Calculated properties

We ran HSE06 on CaMg5La2 (I4/mmm) and found that its calculated band gap is 0.00 eV. We ran r2SCAN on orthorhombic Si2GeSn(0 1 0) (Fmm2) (19.4 Å film with H-terminated surfaces) and found that its calculated smallest valence-to-conduction band gap at the same k-point is 0.582 eV. We ran r2SCAN on tetragonal Al4GaP2As3(1 0 0) (I-4m2) (thickness t = 7.9 Å) and found that its specific surface energy is 0.89 J/m^2. When cubic TaCs2Br6(1 1 0) (Fm-3m) (thickness t = 11.3 Å) is calculated with SOGGA, the calculated band gap is 0.00 eV. We ran MS-B86bl on Hf2Fe3Sn (P63/mmc) and found that its calculated band gap is 0.00 eV. We ran HSE06 on tetragonal CuCa3N2O (P4/mmm) and found that its average DOS within approximately ±0.2 eV of the Fermi level is 0.390 states/eV per atom. We ran PBEsol on tetragonal GaAu5Ba2(1 0 0) (I4mm) (thickness t = 13.0 Å) (remark: doubtful: the cells may differ in a second way, such as a distortion that only some of them made, so their differences needn't come from the stated change) and found that its work function is 3.90 eV. We ran r2SCAN on Ir substituting for Pt in L12 MnPt3 (Pm-3m) (8.33% Ir) and found that its average DOS within approximately ±0.4 eV of the Fermi level is 0.679 states/eV per atom, its spin polarization P close to the Fermi level is 22.93 % and its maximum local spin moment is 3.961 Bohr magnetons. When orthorhombic AlGaSc3N5 (Imm2) is calculated with r2SCAN, the heat of formation is -1.53 eV/atom. We ran MACE-MPA-0 (machine-learned potential) on tetragonal NbTaTi2C4 (P4mm) and found that its heat of formation is -0.77 eV/atom. When a neutral Rh antisite on the Ni site (site 1 of 3) in orthorhombic Ni5Rh2Cr (Pbam) (simulation box of 32 atoms) is calculated with r2SCAN+rVV10, the average DOS within approximately ±0.4 eV of the Fermi level is 1.365 states/eV per atom. We ran LDA on hexagonal AlAuNiZr (P-6m2) and found that its average DOS within approximately ±0.4 eV of the Fermi level is 0.487 states/eV per atom. We ran HSEsol on the (010) surface of Mg2AgInS4 (Cm) (4.1 Å film) and found that its electron affinity is 3.49 eV. When Hf8Ni4AsP3 (Cm) is calculated with MACE-MPA-0 (machine-learned potential), the V/N is 16.4 Å³/atom. When a substitutional I impurity at the S site (site 2 of 7) in monoclinic HgAg4Ge2S7 (Cc) (1-in-14 replacement) is calculated with HSE06, the calculated occupied-unoccupied gap is 0.000 eV. We ran r2SCAN+SOC on Bi substituting for Hg in HgZn2Se3 (Cc) (1 in 6) (remark: doubtful: it includes the strain energy of another functional's geometry) and found that its substitution energy is 1.58 eV. We ran r2SCAN on a substitutional Zr impurity at the Ta site in D022 Al3Ta (I4/mmm) (20% Zr substitution) and found that its average DOS within approximately ±0.4 eV of the Fermi level is 0.207 states/eV per atom. When monoclinic GaSr2SiN (P21/m) is calculated with SOGGA11, the ΘD (elastic) is 315.6 K. When a substitutional Al impurity at the Sn site in trigonal Sn2LaBa3O9 (P-3m1) (1-in-4 replacement) is calculated with WC, the average DOS within approximately ±0.4 eV of the Fermi level is 0.686 states/eV per atom. When a neutral Sn antisite on the Si site (site 2 of 9) in monoclinic Sn7Si9 (Cm) (simulation box of 48 atoms) is calculated with HSE06, the calculated occupied-unoccupied gap is 0.000 eV. When a substitutional Zn impurity at the B site in tetragonal NaBTiO4 (I-4) (1-in-5 replacement) is calculated with RS-DDH, the total magnetic moment per cell is 1 Bohr magnetons and the maximum local spin moment is 0.083 Bohr magnetons. We ran r2SCAN on Mo10B4AsP (I422) and found that its V/N is 12.6 Å³/atom. We ran PET-MAD-S 1.6 (machine-learned potential) on P substituting for Se (next to 3 Pb and 3 Sn) in Pb2SnS2Se (P1) (1 in 6) and found that its substitution energy is 1.23 eV. We ran r2SCAN+D3(BJ) on monoclinic Bi3SbS2Se2Te2 (Pm) and found that its hole effective mass (harmonic mean over directions) is 0.222 m_e and its energy of mixing ΔE_mix (reference states: Sb2SSeTe and Bi2SSeTe, both in space group P21/m) is 8.617 meV atom⁻¹.